Task: estimate the LAK on r2SCAN geometries result for an In atom (neighbours O at 2.13, 2.22, 2.22 and 2.25 Å; H at 1.95 Å; nearest metal Zn at 3.15 Å; 1.95 Å from the defect) at an O vacancy with one H 3.6 Å away (charge 0; as H on metal; the missing O was bonded to 2 In and 2 Zn; the metals nearest to the vacant site are In at 1.9 Å, In at 2.2 Å, Zn at 2.3 Å, Zn at 2.5 Å and In at 3.5 Å) in amorphous In-Ga-Zn oxide (In:Ga:Zn = 1:1:4) (remark: not checked against measurements; a learned potential made the glass; it may ionize in a larger cell; the isotropic part lacks core polarization; this form is never the stable one in HSE06).
Answer: isotropic ¹¹⁵In hyperfine coupling 945 MHz, principal ¹¹⁵In hyperfine value (smallest in size) 890 MHz, principal ¹¹⁵In hyperfine value (middle in size) 891 MHz and principal ¹¹⁵In hyperfine value (largest in size) 1054 MHz

Task: estimate the DFT-r2SCAN result for the Au_Si-Si_i complex in Si (μ_tot(q = +1) = 0 μB, μ_tot(q = 0) = 1 μB) (remark: it has rearranged away from the named sites; one charge is never the lowest (negative U); one vibration describes it poorly; from an extrapolated curve; such values missed their lab check).
Answer: Huang Rhys factor (charge 0, from the geometry of charge +1) 15

Task: estimate the DFT-r2SCAN result for diffusion of interstitial H in Si2Ta (P6_222) (remark: not checked against measurements).
Answer: migration barrier for diffusion along [001] (without zero-point energy) 0.42 eV and migration barrier for diffusion along [001] (with zero-point energy) 0.41 eV

Q: What does rev-vdW-DF2 give for the band of the bend of CH bonded to two C and Hf (mixed with the C-C stretch of CH bonded to two C and Hf; the 3rd highest in wavenumber of 6 such; 2 modes per cell) at the reacting site after the step O-H* + (O)2Hf(C5H5)(NMe2)* → (O)3Hf(C5H5)* + HNMe2 (earlier: HfCp(NMe2)3 binds at O-H and loses NMe2 as HNMe2, then the grafted group loses NMe2 as HNMe2 to another O-H) on a-SiO2 (4.1 OH/nm²) (1.5 nm² supercell) (remark: not checked against measurements; one small patch, and a learned potential made the glass; the product may have lower forms)?
A: The infrared intensity (per cell, field normal to the surface) is 1.1 km/mol.

Task: estimate the r2SCAN+rVV10 result for a surface O atom (bonded to H and Hf, and to Ti of the adsorbate; accepting an H bond from O; 0.1 Å above the adsorbate-free surface's top heavy atom) beside intact adsorbed Ti(OiPr)4 on hydroxylated (-111) surface of monoclinic HfO2 with 2.3 terminal and 2.3 bridging OH groups per nm² (surface coverage 0.57 nm⁻²).
Answer: bond length O-H 0.96 Å, bond length O-Hf 2.08 Å, bond length O-Ti (to the adsorbate) 2.20 Å and hydrogen-bond length from H to its acceptor (accepted from O) 2.29 Å

Q: What does optB88-vdW on rev-vdW-DF2 geometries give for an ordered monolayer of the phosphonic acid C8H19O3P (R-PO(OH)2 → RPO3* + H2, R = octyl) on clean Ni(111) (remark: not checked against measurements; a small difference, which magnifies errors)?
A: The reaction energy per added molecule (on going from 3.21 to 3.85 per nm², negative if favourable) is 0.5 eV and the reaction energy per added molecule (on going from 3.85 to 4.81 per nm², negative if favourable) is -3.1 eV.

Q: What does HSE06 on r2SCAN geometries give for a Ga atom (bonded to 5 O at 1.83 to 2.06 Å) in a-In–Ga–Zn–O with cation ratio In:Ga:Zn = 2:3:1 (no defects, quench #3) (remark: such values missed their lab check; a learned potential made the glass)?
A: The quadrupole coupling C_Q of ⁷¹Ga is 8.6 MHz.

Task: estimate the r2SCAN ΔSCF result for an In atom (with a share of the trapped electrons; neighbours O at 2.13, 2.19, 2.20, 2.27 and 2.37 Å; nearest metal In at 2.87 Å; 1.84 Å from the defect) at an O vacancy with one H 2.6 Å away (charge -1; as H on metal; the missing O was bonded to 3 In; the metals nearest to the vacant site are In at 1.7 Å, In at 1.8 Å, In at 2.3 Å, In at 3.1 Å and Ga at 3.4 Å) in a-In–Ga–Zn–O with cation ratio In:Ga:Zn = 2:1:1 (remark: not checked against measurements; a learned potential made the glass; it may ionize in a larger cell; metals trap two of the electrons, and in HSE06 such forms are almost never as stable as charge +1; without the cell's charged background, about 0.2 eV higher per unit of positive charge).
Answer: core-level In 3d binding-energy shift (relative to its element's mean in the defect-free film) -0.67 eV

Task: estimate the DFT-HSE06 result for C on Si's site next to C on Si's site in β-Si3N4 (P63/m) (in its lowest form at each charge) (remark: the pair may not be bound; not checked against measurements).
Answer: lowest principal value of the elastic dipole (positive if it expands the crystal) (charge 0) -23.9 eV, middle principal value of the elastic dipole (positive if it expands the crystal) (charge 0) -16.3 eV and highest principal value of the elastic dipole (positive if it expands the crystal) (charge 0) -7.7 eV

Q: What does rev-vdW-DF2 with HSE06 band edges give for Ni_B in Al7BN8 (Cm) (chemically ordered alloy, elemental reservoirs (Δμ_i = 0 for all species)) (remark: not converged with the cell's size; not checked against measurements)?
A: The formation energy with Fermi level in mid gap is 2.48 eV and the most stable charge with Fermi level in mid gap is -1 e.

Task: estimate the r2SCAN+rVV10 on rev-vdW-DF2 geometries result for an ordered monolayer of the thiol C8H18S (R-SH → RS* + ½ H2, R = octyl) on clean Nb(110) (molecular coverage 5.21 nm⁻², 2 per periodic cell) (remark: this kind of calculation missed its lab check; such changes were mostly too negative).
Answer: change in work function on coating -2.50 eV

Task: estimate the result of a mean-field microkinetic model on r2SCAN+rVV10//rev-vdW-DF2 (worse than guessing on published processes) for thermal RuAl ALD (substrate: Al/Ru-terminated RuAl(110), first pulse: RuF5, second pulse: Al(CH3CH(CH2)CH3)3) (doses: 10 Pa for 2 s then 100 Pa for 10 s, with 5 s purges) (remark: this model missed its lab check; the slab's lower magnetic state isn't used; no growth of RuAl, with solid AlF3 favoured; that may be false, as this functional puts deposition too far uphill; the co-reactant alone keeps depositing its own metal).
Answer: net Al growth per cycle (200 °C) 0.00 atoms/nm² and net Ru growth per cycle (200 °C) 0.00 atoms/nm²

Q: What does DD-PBE0 on HSE06 geometries give for Co_Ga in GaN (charge +1, spin 5/2, about C3v symmetry, nucleus: Ga with 4 N at 1.94 to 1.95 Å, 4.51 Å from the atom with the most spin, mean of 3 alike) (remark: the isotropic part lacks core polarization)?
A: The isotropic ⁶⁹Ga hyperfine coupling a is -0.85 MHz and the axial ⁶⁹Ga hyperfine coupling b (A∥ = a + 2b) is 0.17 MHz.

Task: estimate the CCSD(T)//ωB97X-D3(BJ) result for the gas-phase dissociative electron attachment e⁻ + MoOCl(NEtMe) → MoCl(NEtMe)⁻ + O (remark: not checked against measurements; a large triples correction; a ground state's spin is unsure).
Answer: thermochemical threshold energy at 0 K 5.56 eV

Task: estimate the optB88-vdW//rev-vdW-DF2 result for Mo(C6H6)* decomposition to Mo* + C6H6* on Mo(321) in the presence of 16.2 preadsorbed O per nm² (1.11 nm² surface supercell) (remark: the same calculation in rev-vdW-DF2 missed its lab check on clean surfaces' barriers; an adsorbed state may be short-lived; the surface itself rearranges; the layer rearranges into a higher form than its reference, and a lower one may exist; a lower path may have been missed; only an estimate, as no saddle converged; the top lies below the separated reactants or products).
Answer: activation barrier from the adsorbed reactant 1.64 eV

Q: What does RPBE//rev-vdW-DF2 give for the reaction Al(N(CH3)2)3Cl* → Al(N(CH3)2)2Cl* + N(CH3)2* on Al-terminated D023-ZrAl3(110)?
A: The activation barrier from the adsorbed reactant is 0.34 eV.

Task: estimate the RPBE//r2SCAN+rVV10 result for the reaction TiCl4 → TiCl3* + Cl* (dissociative adsorption) on clean Ge(100)-p(2×2) with buckled dimers (surface cell area 1.28 nm²) (remark: not checked against measurements).
Answer: adsorption energy before reaction (negative if bound) 0.25 eV, reaction energy (from the separated reactants to the product) -0.17 eV and reaction energy (from the separated reactants to the product, at the best site found) 0.01 eV

Q: What does r2SCAN on HSE06 geometries give for the La_Al-Zr_Al complex in α-Al2O3 (R-3c) (charge +2, spin 1/2, about C1 symmetry, nucleus: O with 3 Al at 1.87 to 1.94 Å, 1 O at 2.09 Å and 1 La at 2.21 Å, 2.09 Å from the atom with the most spin) (remark: in a test radical the isotropic part was over 25% off the all-electron value)?
A: The isotropic ¹⁷O hyperfine coupling a is -83.5 MHz and the axial ¹⁷O hyperfine coupling b (A∥ = a + 2b) is -59.5 MHz.

Task: estimate the DFT-r2SCAN result for the O_N-Zr_Al complex in AlN (charge -2, atom: Zr with 1 O at 2.10 Å and 4 N at 2.14 to 2.94 Å, part of the defect).
Answer: Bader charge of Zr (ground state) 1.33 e

Q: What does DFT-PBEsol give for the band of the Mo-C stretch of C bonded to Mo and O (mixed with the skeletal bend at C bonded to Mo and O; 2 modes per cell) at the reacting site after the step Mo(CO)6 → Mo(CO)5* + CO* on clean W(110) (1.1 nm² supercell) (remark: the product may have lower forms)?
A: The mean length of the stretching bonds is 2.031 Å.

Q: What does optB86b-vdW on r2SCAN geometries give for dissolved Ta in V2N (P-31m) (rich limits set by the pure elements or spontaneous vacancies, ignoring other compounds) (remark: the same calculation in r2SCAN missed its lab check)?
A: The equilibrium activation energy of diffusion by V vacancies, from its most stable site (V-rich) is 5.42 eV and the equilibrium activation energy of diffusion by V vacancies, from its most stable site (N-rich) is 3.78 eV.

Q: What does harmonic transition-state theory on rev-vdW-DF2 give for N2H4* → NH2NH* + H* on Ru(10-15) at a p-cymene precoverage of 0.6 nm⁻² (1.69 nm² cell, cymene: p-cymene) (remark: this method missed its lab check on clean surfaces' barriers; the search may have missed a lower arrangement of the layer; any barrier to entering the layer is left out)?
A: The log10 of the reaction probability per collision from the gas (300 °C, if the layer doesn't block it) is 0.0.

Task: estimate the r2SCAN+rVV10//rev-vdW-DF2 result for the reaction Mo((CH3)3CN)2(N(CH3)2)2* → Mo((CH3)3CN)(N(CH3)2)2* + (CH3)3CN* on Si-terminated Mo5Si3(110) (remark: this method puts whole depositions too far uphill).
Answer: reaction energy (each species adsorbed separately) -1.71 eV

Task: estimate the optB88-vdW//rev-vdW-DF2 result for cyclo-CCCH2CH2CCHCH2CH2_ads at the Ir(100) surface (remark: the same calculation in rev-vdW-DF2 missed its lab check).
Answer: formation energy (against CH4(g) and H2(g)) 5.97 eV

Q: What does DFT-r2SCAN give for the Te recoil in Sb2Te3 (tetradymite structure, PKA bonded to 6 Sb, 140-atom supercell at 0 K, r2SCAN+rVV10 lattice constants, recoil direction [0.66 -1 0.34 -0.02], 48° off the nearest bond direction, impact parameter 0.9 Å to the Te atom 4.2 Å ahead, single trajectory at a PKA energy of 15.7 eV) (remark: not checked against measurements)?
A: The potential energy over the perfect crystal's (at the trajectory's highest frame) is 11.90 eV.

Q: What does HSE06+D3(BJ) give for interstitial oxygen near the interface between amorphous HfO2 and monolayer MoS2 (0.1 Å into the monolayer MoS2 from interface 2, bonded to 3 Hf at charge +2, bonded to 3 Hf at charge -2, Fermi level at the VBM of monolayer MoS2, against O2 molecules) (remark: one site in one model; the defect moves or rebonds away from this site; its depth differs with its charge; not checked against measurements)?
A: The formation energy (charge -2) is 3.15 eV.

Q: What does harmonic transition-state theory on rev-vdW-DF2 give for the reaction SiH3N(CH3)2* → N(CH3)2* + SiH3* on Si-terminated Mo3Si(110) precovered with 3.7 PF3 per nm² (1.35 nm² cell) (remark: this method missed its lab check on clean surfaces' barriers; may be too fast, as any rise to the separated fragments isn't counted)?
A: The log10 of the reaction probability per collision from the gas (300 °C, if the layer doesn't block it) is -5.7.

Task: estimate the HISS result for N_O in HfO4Si (I4_1/amd) (μ_tot(q = +1) = 0 μB, μ_tot(q = 0) = 1 μB) (remark: one charge is never the lowest (negative U); the same atoms are lower as another defect; the spin is unsure).
Answer: mass-weighted displacement ΔQ between the charge states (+1/0) 6.01 amu^½ Å and largest displacement of an atom between the charge states (+1/0) 0.90 Å

Task: estimate the r2SCAN on r2SCAN+rVV10 geometries result for a free-standing (-111) slab of monoclinic (P21/c) HfO2 with 6 cation layers (bare slab, 2 In_Hf + 1 V_O per 44 Å² cell, In in the 2nd cation layer) (remark: the same calculation in r2SCAN+rVV10 missed its lab check; includes a move of the O vacancy to the surface).
Answer: segregation energy from the film's middle (negative if favorable) -0.292 eV per In

Q: What does DFT (LDA) give for rutile-type TiO2 with 4 substitutional V and 1 vacancy, both on the Ti sublattice, per 16 formula units (configuration: lowest energy found, geometry: stress-free, space group: C2, axes: ideal rutile with a ≤ b, single domain, 0 K, fixed strain) (remark: the same calculation in r2SCAN+rVV10 missed its lab check; a very soft mode makes the permittivity uncertain along one axis; functionals disagree on how polar it is; the cell is polar, so this may be a frozen ferroelectric's response; undoped rutile TiO2 comes out much too soft)?
A: The mean static permittivity is 293, the static permittivity along a is 351, the static permittivity along b is 351 and the static permittivity along c is 177.

Q: What does r2SCAN+rVV10//rev-vdW-DF2 give for the reaction TiCpCl3* → TiCl3* + (Cp)* on Al-terminated γ-TiAl(110) precovered with 5.8 C2H5 per nm² (1.37 nm² surface supercell) (remark: the same calculation in rev-vdW-DF2 missed its lab check on clean surfaces' barriers; the surface itself rearranges; the energy of spin polarization is rev-vdW-DF2's; the layer rearranges into a higher form than its reference, and a lower one may exist; may include a further rebuilding of the surface; only an estimate, as no saddle converged; the slab's lower magnetic state isn't used)?
A: The activation barrier from the adsorbed reactant is 4.05 eV and the energy of the transition state relative to the gas-phase reactant is 3.44 eV.

Task: estimate the LAK on r2SCAN geometries result for an O atom (bonded to 2 Ga and 1 Zn; 4.00 Å from the defect) at interstitial H (charge -1; as a hydroxyl; nearest metals Zn at 2.4 Å, Ga at 2.4 Å, Zn at 2.4 Å, Zn at 2.6 Å and Ga at 3.2 Å) in amorphous gallium-zinc oxide (1:1 Ga:Zn) (remark: such values missed their lab check; a learned potential made the glass; metals trap two of the electrons; includes a lasting rearrangement of the glass).
Answer: quadrupole coupling C_Q of ¹⁷O 5.34 MHz